Calculated properties

Q: What does HSE06+D3 give for BiSI (P21/m)?
A: The lowest optical phonon at the zone centre (negative if imaginary) is 41.56 cm⁻¹.